When a C atom (bonded to 2 H and O, and to O of the surface) of intact adsorbed HCHO on hydroxylated monoclinic HfO2(-111), with 2.3 terminal OH and 2.3 bridging OH per nm² (coverage 0.76 per nm²) is calculated with HSE06 ΔSCF on r2SCAN+rVV10 geometries (remark: not checked against measurements; a bond of the surface opens), the C 1s core-electron binding energy shift (ΔCEBE) relative to C attached to 2 H and O in an isolated HCHO molecule is -2.17 eV.
When a C atom (bonded to 2 H, N and C; one of 4 alike) of intact adsorbed SiH2(NEt2)2 on clean (100) facet of the cubic polymorph of TaN (distorted structure) (θ = 0.65 nm⁻²) is calculated with PBEsol ΔSCF on r2SCAN+rVV10 geometries (remark: not checked against measurements; the thin slab distorts; the surface is metastable, as it has a lower form; the slab is probably too thin, so it may be 0.4 eV off; the hole is probably overscreened in this small cell), the core-level C 1s binding-energy shift (relative to C bonded to 2 H, N and C in gaseous SiH2(NEt2)2, after adding the adsorbate-free surface's work function) is -1.02 eV.
When a C atom (in C6H6N; bonded to H and 2 C; one of 5 alike) of the adsorbed product of the step NH2* + aniline → NHPh* + NH3 on GaN(10-10), with one NH2 on each top Ga and one H on each top N (coverage 1.01 per nm²) is calculated with r2SCAN ΔSCF on r2SCAN+rVV10 geometries (remark: not checked against measurements; the product may have lower forms), the core-level C 1s binding-energy shift (relative to C bonded to H and 2 C in gaseous aniline, C-C 1.39 to 1.40 Å) is -1.67 eV, the initial-state part of the C 1s shift (relative to C bonded to H and 2 C in gaseous aniline, C-C 1.39 to 1.40 Å) is -0.42 eV and the final-state (screening) part of the C 1s shift (relative to C bonded to H and 2 C in gaseous aniline, C-C 1.39 to 1.40 Å) is -1.25 eV.
We ran r2SCAN ΔSCF on r2SCAN+rVV10 geometries on a C atom (in C3H9Si; bonded to 3 H and Si; C-Si 1.86 Å; one of 2 alike) of reacted SiMe3Cl (split into C3H9Si (on O) and Cl (on Zn)) on bare wurtzite ZnO(10-10) (coverage 0.75 per nm²) (remark: not checked against measurements; other products may be lower) and found that its C 1s binding energy shift relative to C bonded to 3 H and one Si in gas-phase SiMe3Cl is -1.02 eV, its initial-state term of the C 1s BE shift, ref. C bonded to 3 H and Si in gaseous SiMe3Cl is 0.15 eV and its final-state component of the C 1s XPS shift relative to C with 3 H and Si neighbors in gaseous chlorotrimethylsilane is -1.17 eV.
We ran PBEsol ΔSCF on r2SCAN+rVV10 geometries on a C atom (in a molecule with no bond to the surface; bonded to 2 H and 2 C; one of 2 alike) of intact adsorbed BuOH on β-Si3N4(0001) termination carrying 6.0 NH2 + 6.0 NH per nm² (θ = 0.67 nm⁻²) (remark: not checked against measurements) and found that its core-level C 1s binding-energy shift (relative to C bonded to 2 H and 2 C in gaseous BuOH, a mean over 2 such atoms) is -1.26 eV.
We ran PBEsol ΔSCF on r2SCAN+rVV10 geometries on a C atom (in C5H10O2; bonded to 2 O and C, and to C of the surface) of reacted tBuCOOH (turned into C6H13O2 (with CH3 from the slab, on Si)) on amorphous SiO2 terminated with 2.1 OSiMe3 and 2.1 OH per nm² (θ = 0.69 nm⁻²) (remark: not checked against measurements; one small patch, and a learned potential made the glass; the surface is metastable, as it has a lower form; other products may be lower) and found that its core-level C 1s binding-energy shift (relative to C bonded to 2 O and C in gaseous tBuCOOH) is -2.19 eV.
When a C atom (in C6H17HfN2O; bonded to 3 H and C; one of 2 alike) of the adsorbed product of the step O-Hf(NEtMe)3* + H2O → O-Hf(NEtMe)2(OH)* + HNEtMe (earlier: Hf(NEtMe)4 binds at O-H and loses NEtMe as HNEtMe) on monoclinic ZrO2(001) hydroxylated to 7.5 bridged OH groups/nm² (θ = 0.93 nm⁻²) is calculated with HSE06 ΔSCF on r2SCAN+rVV10 geometries (remark: not checked against measurements; the product may have lower forms), the C 1s XPS chemical shift with respect to C bonded to 3 H and one C in gaseous tetrakis(ethylmethylamido)hafnium is -0.63 eV.
We ran PBEsol ΔSCF on r2SCAN+rVV10 geometries on a C atom (in C6H18HfN3; bonded to 3 H and N; one of 6 alike) of the adsorbed product of the step O-H* + Hf(NMe2)4 → O-Hf(NMe2)3* + HNMe2 on GaAs(110) with 1 ML of OH on Ga and 1 ML of H on As (1 ML = one per top-layer atom of that element) (θ = 0.74 nm⁻²) (remark: not checked against measurements; the surface is metastable, as it has a lower form; the product may have lower forms) and found that its C 1s binding-energy shift relative to gas-phase Hf(NMe2)4 (C bonded to 3 H and N), averaged over 8 atoms of this kind is -0.82 eV.
When a C atom (in CH3AlCl; bonded to 3 H and Al) of reacted AlMe2Cl (split into CH3AlCl (on Ga and O) and CH3 (on Ga)) on bare β-Ga2O3(010) (coverage 0.73 per nm²) is calculated with PBEsol ΔSCF on r2SCAN+rVV10 geometries (remark: not checked against measurements; the surface is metastable, as it has a lower form; other products may be lower), the chemical shift of the carbon 1s binding energy relative to carbon bound to 3 H and Al in vapour-phase dimethylaluminium chloride is -0.60 eV.
We ran HSE06 ΔSCF on a C atom (bonded to 4 Si at 1.75 to 1.88 Å; 2.5 Å from the defect's centre; 1.6 Å into the 4H-SiC from the interface at the Si face (0001) of 4H-SiC) at a C dangling bond (backed by three Si, a C adatom over a second-layer C) with N in place of the C (charge 0; 0.3 Å into the amorphous SiO2 from the interface at the Si face (0001) of 4H-SiC) in a stack of SiO2/4H-SiC (polar faces) (remark: atoms' shifts narrowly missed their lab check; one small model of the interface; atoms move off their sites) and found that its C 1s binding energy shift with respect to the same atom without the defect is 1.11 eV.
We ran PBEsol ΔSCF on r2SCAN+rVV10 geometries on a C atom (in CH3; bonded to 3 H, and to 3 Ta of the surface; one of 2 alike) of reacted GaMe3 (split into CH3Ga (on Ta) and 2 × CH3 (on Ta)) on bare Ta(110) (coverage 0.81 per nm²) (remark: not checked against measurements; other products may be lower) and found that its ΔBE(C 1s) vs. C bonded to 3 H and Ga in GaMe3(g) (adsorbate-free surface work function added) is -0.42 eV.
When a C atom (in C3H7AlO; bonded to H, O and 2 C) of the adsorbed product of the step O-H* + O-AlMe(OiPr)* → (O)2Al(OiPr)* + CH4 (earlier: AlMe2(OiPr) monomer binds at O-H and loses Me as CH4) on a-InGaZnO4 (6.9 OH/nm²) (θ = 0.86 nm⁻²) is calculated with r2SCAN ΔSCF on r2SCAN+rVV10 geometries (remark: not checked against measurements; one small patch, and a learned potential made the glass; the surface is metastable, as it has a lower form; the product may have lower forms), the C 1s binding energy shift relative to C bonded to H, O and 2 C in gas-phase AlMe2(OiPr) is -0.47 eV, the initial-state part of the C 1s shift (relative to C bonded to H, O and 2 C in gaseous AlMe2(OiPr)) is 0.49 eV and the final-state relaxation contribution to the C 1s core-level shift, referenced to C bonded to H, O and 2 C in the free AlMe2(OiPr) molecule is -0.96 eV.
We ran RPBE ΔSCF on r2SCAN+rVV10 geometries on a C atom (bonded to 2 H, C and Si) of intact adsorbed Si(nPr)(OMe)3 on 0.25 ML O(hcp)/Ru(0001)-(2×2) (θ = 0.57 nm⁻²) (remark: not checked against measurements) and found that its core-level C 1s binding-energy shift (relative to C bonded to 2 H, C and Si in gaseous Si(nPr)(OMe)3, after adding the adsorbate-free surface's work function) is -0.20 eV.
When a C atom (bonded to H, C and 2 Co) of intact adsorbed dicobalt hexacarbonyl tert-butylacetylene on pristine p(2×2)-reconstructed Ge(100) with buckled dimers (θ = 0.78 nm⁻²) is calculated with HSE06 ΔSCF on r2SCAN+rVV10 geometries (remark: not checked against measurements; partly dissociated, with a bond stretched by over 18%; less sure, as electrons probably drifted into a level that the hole pulls down), the core-level C 1s binding-energy shift (relative to C bonded to H, C and 2 Co in gaseous CCTBA) is -1.43 eV.
When a C atom (in a molecule with no bond to the surface; bonded to 3 H and C) of intact adsorbed EtCOOH on OH/H-terminated Si(100)-(2×1) (one of each per dimer, all OH on the same side of the dimer row) (θ = 0.85 nm⁻²) is calculated with HSE06 ΔSCF on r2SCAN+rVV10 geometries (remark: not checked against measurements; the surface is metastable, as it has a lower form; at best metastable, as a reacted form is lower), the core-level shift of C 1s with respect to the C bonded to 3 H and C in gaseous propanoic acid is -1.00 eV.
We ran RPBE ΔSCF on r2SCAN+rVV10 geometries on a C atom (bonded to H and 2 C, and to W of the surface; one of 4 alike) of intact adsorbed MgCp2 on bare W(110) (coverage 0.88 per nm²) (remark: not checked against measurements; partly dissociated, with a bond stretched by over 18%) and found that its core-level C 1s binding-energy shift (relative to C bonded to H, 2 C and Mg in gaseous MgCp2, after adding the adsorbate-free surface's work function) is -1.40 eV.